PBE gives a 2D form of YLaGeI2 (isotropic in-plane strain of +0.75%) a hole mass (harmonic mean over directions) of 0.503 m_e, an energy relative to the unstrained cell of 0.793 meV/atom and a mean in-plane stress, positive in tension of 0.569 N/m.
r2SCAN gives ZrGeO4 (Pmn21) (+1.5% biaxial strain in the (100) plane) a hole mass (harmonic mean over directions) of 1.886 m_e, an energy relative to the unstrained cell of 5.323 meV/atom and a mean in-plane stress, positive in tension of 5.379 GPa.
LAK predicts that trigonal ScBN2 (P3m1) has a hole mass (harmonic mean over directions) of 1.458 m_e.
r2SCAN gives tetragonal SnTiBa2O6 (P4/mmm) (+1.2% [001] uniaxial strain) (remark: doubtful) a hole mass (harmonic mean over directions) of 1.167 m_e.
PBE predicts that Sc3In2N5 (R-3m) (at 2 GPa) has a hole mass (harmonic mean over directions) of 0.406 m_e.
r2SCAN predicts that triclinic ordered KLi4Ta0.5Nb0.5O5 (P1) (+0.8% (010) biaxial strain) has a hole mass (harmonic mean over directions) of 2.241 m_e.
r²SCAN+D3(BJ) gives monoclinic MgSiO3 (C2/m) a hole mass (harmonic mean over directions) of 2.708 m_e.
PBEsol predicts that monoclinic ScBiN2 (C2/m) has a hole mass (harmonic mean over directions) of 0.389 m_e.
LDA predicts that Ti2N2O (Cmc21) (+3.6% shear strain between [100] and [001]) (remark: doubtful) has a hole mass (harmonic mean over directions) of 1.705 m_e.
PBEsol gives AgCrS2 (R3m) (-0.75% uniaxial strain along [1-100]) (remark: doubtful) a hole mass (harmonic mean over directions) of 0.830 m_e.
MS2 gives trigonal Na3Cl2I (P-3m1) a hole mass (harmonic mean over directions) of 0.830 m_e.
PBE predicts that a 2D form of PbSeO3 (isotropic in-plane strain of +1.5%) has a hole mass (harmonic mean over directions) of 2.380 m_e.
r²SCAN+rVV10 gives rhombohedral InZnScO4 (R3m) a hole mass (harmonic mean over directions) of 2.027 m_e.
PBEsol gives tetragonal ordered Sc0.5In0.5N (P4/mmm) (+0.5% [110] uniaxial strain) (remark: doubtful) a hole mass (harmonic mean over directions) of 0.516 m_e.
PBE gives monoclinic Lu2YLaO6 (Pm) a hole mass (harmonic mean over directions) of 1.112 m_e.
WC gives orthorhombic Al4GaInP6 (C222) (+0.75% [010] uniaxial strain) a hole mass (harmonic mean over directions) of 0.295 m_e.
PBE predicts that monoclinic NaHSO4 (P21/c) (sheared by +2.4% between the [100] and [010] axes) (remark: doubtful) has a hole mass (harmonic mean over directions) of 8.311 m_e.
rev-vdW-DF2 predicts that hexagonal ordered W0.5Mo0.5Se2 (P-6m2) (+2% equibiaxial strain in (0001), other strain components zero) has a hole mass (harmonic mean over directions) of 0.870 m_e, an energy relative to the unstrained cell of 10.73 meV/atom and a mean in-plane stress, positive in tension of 4.128 GPa.
r2SCAN predicts that K2CuCl4 (P4/mmm) (remark: not the ground state; doubtful) has a hole mass (harmonic mean over directions) of 1.958 m_e.
PBEsol gives KYHf2O6 (Amm2) (on the lattice of KLaHf2O6) a hole mass (harmonic mean over directions) of 1.559 m_e.
r²SCAN+rVV10 predicts that triclinic MoTe4Br (P-1) (pressure: 2 GPa) (remark: doubtful) has a hole mass (harmonic mean over directions) of 0.650 m_e.
PBEsol gives BC8 C (+2.4% (110) biaxial strain) a hole mass (harmonic mean over directions) of 0.497 m_e, an energy relative to the unstrained cell of 21.41 meV/atom and a mean in-plane stress, positive in tension of 24.89 GPa. Experiment gives unstrained C (diamond, Fd-3m) a hole mass of 0.75 m_e (298 K).
LDA gives monoclinic Li4RbCsCl6 (C2/m) (+1% (001) biaxial strain) a hole mass (harmonic mean over directions) of 1.228 m_e.
r2SCAN predicts that monoclinic Ag3TlSe2 (C2/m) (-2.4% equibiaxial strain in (001), other strain components zero) (remark: doubtful) has a hole mass (harmonic mean over directions) of 0.471 m_e.
PBEsol predicts that Sr2TiZrO6 (P4/mmm) (remark: doubtful) has a hole mass (harmonic mean over directions) of 1.276 m_e.
PBE+D3(BJ) gives zinc-blende GaP (F-43m) (+3% shear strain between [110] and [001]) a hole mass (harmonic mean over directions) of 0.222 m_e, an energy relative to the unstrained cell of 3.715 meV/atom and a shear stress of 1.915 GPa. Experimentally, unstrained GaP (F-43m) has a hole mass of 0.5 m_e (mean value).
PBE gives tetragonal Ti2AgScO6 (I-42m) a hole mass (harmonic mean over directions) of 1.737 m_e.
mBJ predicts that cubic TaPb2BiO6 (Fm-3m) has a hole mass (harmonic mean over directions) of 0.376 m_e.
SCAN predicts that LaLuTa2O8 (P2) (on the lattice of YLuTa2O8) (remark: doubtful: the cell isn't fully relaxed) has a hole mass (harmonic mean over directions) of 2.021 m_e.
PW91 predicts that monoclinic In2Sc5N7 (C2/m) (-1.5% (001) biaxial strain) (remark: doubtful) has a hole mass (harmonic mean over directions) of 0.480 m_e.
mBJ gives orthorhombic HfSc2GeO7 (Cmc21) (remark: doubtful) a hole mass (harmonic mean over directions) of 2.485 m_e.
PBEsol gives trigonal ordered In0.5Al0.5N (P3m1) a hole mass (harmonic mean over directions) of 0.398 m_e.